{"compound": "clean W(110) vs. SiOCH modelled as methylated a-SiO2 with 2.8 Si-CH3/nm² and 1.4 OH/nm²", "system": "initial uptake of bis(ethylcyclopentadienyl)ruthenium after the inhibitor aniline (100 Pa; a full layer wherever it stays), precursor gas at 10 Pa", "method": "transition-state theory on optB88-vdW//r2SCAN+rVV10 (no better than guessing on published processes)", "remark": "r2SCAN+rVV10 missed its lab check on sticking probabilities; first steps on ideal surfaces, not a film's selectivity; one patch of a glass that a learned potential made; the slab may have a lower form; this approach missed its lab check on selectivity; uptake on SiOCH is rough; uptake on W(110) may be too high", "log10 of the uptake rate on W(110) over that on SiOCH (250 °C)": 14.6, "log10 of the uptake rate on W(110) over that on SiOCH (350 °C)": 11.8}